* Li2O in P42/mnm, started as P42/mnm: rigid-ion Morse (force field) total-energy difference E − E_Fm3̄m 111.1 meV atom⁻¹
* half-Heusler TaIrGe: r2SCAN static dielectric constant 24.0
* orthorhombic BaNi₂P₄: r2SCAN ΔH_f -0.76 eV per atom
* In4Ga2P3As3 in P3m1, at 1 GPa: rSCAN calculated E_g 0.42 eV